First-principles data

- Si–C bond cleavage in the SiC or SiCO cluster model Si(OH)<sub>3</sub>-C(SiH<sub>3</sub>)<sub>3</sub> by HF in aqueous solution, 3 extra explicit H2O, [etchant] = 1 M, associative pathway: ωB97M-V/C-PCM//B3LYP-D4 (remark: this method missed its lab check; the change with temperature is unreliable; rough, as its top isn't a saddle) per-bond log10 TST rate (rate in s⁻¹) for 1 M etchant at T = 80 °C -6.8
- AlRu (Pm-3m), antiphase domain boundary on (112), displacement vector 1/2[11-1], after lateral displacement from the ideal structure: RPBE on r2SCAN geometries (remark: the same calculation in r2SCAN missed its lab check) planar fault energy 863 mJ/m²
- bare W(110), reaction C5H14NSi* + NH3 → SiMe3(NMe2) + NH2* at a full inhibitor layer of (dimethylamino)trimethylsilane (bound by SiMe3(NMe2) → SiC5H14N* + ½ H2; 2.0 per nm²), 1.48 nm² cell: r2SCAN+rVV10 (remark: this method missed its lab check on layers' densities and losses) apparent activation energy relative to the separated reactants 0.70 eV, reaction energy to the adsorbed products, relative to the separated reactants -0.81 eV, ΔE<sub>r</sub> for non-interacting reactants going to non-interacting products 0.10 eV, energy required to desorb the gaseous product 0.91 eV
- Si(111) with one H on each top Si atom, etch step (*Si)SiCl3 + Cl(g) → *Si• + SiCl4(g) (Cl• breaking the last Si-Si back bond), surface unit cell of 1.15 nm²: rev-vdW-DF2//r2SCAN+rVV10 (remark: r2SCAN+rVV10 missed its lab check on barriers; a barrierless path may exist; a lower path may exist; semilocal DFT tends to lower or remove radicals' barriers; the saddle covers only part of the step; the saddle may be that of another motion) intrinsic barrier from the adsorbed state 0.00 eV, energy barrier of the back reaction from the adsorbed products 1.40 eV, overall activation energy with desorption included, taken as the largest climb from any state to a later one 0.34 eV
- hydrogenated amorphous silicon carbide (SiC:H) with 42% H (modelled as Si40C44H60), one H2O molecule, at one cell's lowest site, centred 2.94 Å from the nearest atom of the undisturbed glass, closest contact H to H 2.05 Å, at rest: r2SCAN+rVV10 (remark: the glass is a bond-switching model) ω<sub>harm</sub> of the guest (7th highest mode, fixed host) 70 1/cm, ω<sub>harm</sub> of the guest (8th highest mode, fixed host) 50 1/cm
- unsupported 6-cation-layer HfO<sub>2</sub> (010) slab cleaved from the monoclinic P21/c phase, HCl coverage of 2 per 26 Å² on each side: HSE06 on r2SCAN+rVV10 geometries (remark: not checked against measurements) specific surface energy (mean of both faces, relative to the crystal and free HCl at 0 K) 0.0 J m-2, relative energy (references: bulk monoclinic P21/c and free HCl, 0 K) -2.5 meV per cation, total-energy change on adsorption per HCl added to the pristine slab (negative if stabilizing) -1.184 eV
- SiH<sub>3</sub>SiH<sub>2</sub>* → SiH<sub>3</sub>* + SiH<sub>2</sub>* on Si-terminated Mo<sub>3</sub>Si(110): rev-vdW-DF2 d(Si–Si) at the saddle point for the bond being cleaved 3.31 Å, absolute value of the transition-state imaginary frequency, frozen slab 105 1/cm, q<sub>Bader</sub>(ads) at the TS -0.34 e, ΔE<sub>ZPE</sub>‡ for the forward reaction -0.02 eV
- post-reaction complex for the gas-phase ligand metathesis Ga(CH<sub>3</sub>)<sub>3</sub> + TiCl<sub>4</sub> → Ga(CH<sub>3</sub>)<sub>2</sub>Cl + Ti(CH<sub>3</sub>)Cl<sub>3</sub>, total electron spin 0: PBE0-D3(BJ)//ωB97X-D3(BJ) (remark: not checked against measurements) 298 K enthalpy referenced to the isolated reactants -49.6 kJ mol⁻¹